Calculated properties

Q: What does DFT-r2SCAN give for a Ta substitutional on Hf (TaHf) in monoclinic HfO2 (net spin 1 μB at charge 0 and 2 μB at charge -1) (remark: the host also self-traps holes; such values missed their lab check)?
A: The emission width at 0 K (hole capture at charge -1) is 0.49 eV.

Q: What does DFT-r2SCAN give for a vacancy–Ga defect pair (VC–GaSi) in 4H-SiC (on the hexagonal site of Si and the quasi-cubic site of C, net spin 1 μB at charge 0 and 0 μB at charge -1, in a metastable form at charge 0) (remark: a lower electronic state was found; such values missed their lab check)?
A: The emission width at 0 K (hole capture at charge -1) is 0.39 eV.

Task: estimate the HISS result for an Au–Al defect pair (AuSi–AlSi) in diamond cubic Si in Fd-3m (net spin 1 μB at charge -1 and 0 μB at charge -2) (remark: such values missed their lab check).
Answer: emission width at 0 K (hole capture at charge -2) 0.12 eV

Task: estimate the HISS result for interstitial O in wurtzite GaN in P63mc (net spin 1 μB at charge +1 and 0 μB at charge 0) (remark: the same atoms are lower as another defect; such values missed their lab check).
Answer: emission width at 0 K (electron capture at charge +1) 0.36 eV